Computed values

Calculations on TiCuF6 (P-1) with DFT (r2SCAN) yield an isochoric specific heat at 298 K of 0.731 J/(g K). Calculations on BeK2Rb2As2 (R-3m) with r2SCAN+rVV10 yield an isochoric specific heat at 298 K of 0.401 J/(g K). With DFT (r2SCAN), we obtain for Cu3Cs4F10 (C2) an isochoric specific heat at 298 K of 0.421 J/(g K). With r2SCAN+U, we obtain for β-VO(SO4) (Pnma) an isochoric specific heat at 298 K of 0.683 J/(g K). Calculations on K2NaCoN6O12 (Fm-3) with r2SCAN+U yield an isochoric specific heat at 298 K of 0.844 J/(g K). Calculations on TaRuAs (F-43m) with DFT (r2SCAN) yield an isochoric specific heat at 298 K of 0.195 J/(g K). With DFT (r2SCAN), we obtain for Cs3NpO4(OH)2·3H2O (C2/c) an isochoric specific heat at 298 K of 0.414 J/(g K). Calculations on CoC2N4H2 (Pnnm) with DFT (r2SCAN) yield an isochoric specific heat at 298 K of 0.904 J/(g K). Calculations on ZnSr2SbN (P2_1/m) with r2SCAN+rVV10 yield an isochoric specific heat at 298 K of 0.306 J/(g K). With DFT (r2SCAN), we obtain for Ca4OCl6 (P63mc) an isochoric specific heat at 298 K of 0.652 J/(g K). Calculations on MnRb4Br6 (R-3c) with r2SCAN+U+rVV10 yield an isochoric specific heat at 298 K of 0.308 J/(g K). With DFT (r2SCAN), we obtain for MgZn7Se8 (F-43m) an isochoric specific heat at 298 K of 0.338 J/(g K).